Calculated properties

When LaYRu2Co2B4 [C222] (-0.75% uniaxial strain along [100]) is calculated with CHGNet 0.3.0 (machine-learned potential), the lowest optical phonon at the zone centre (negative if imaginary) is 66.23 cm⁻¹.
When Cr2Ta2C3 [C2/m] is calculated with r2SCAN, the lowest optical phonon at the zone centre (negative if imaginary) is 129.0 cm⁻¹.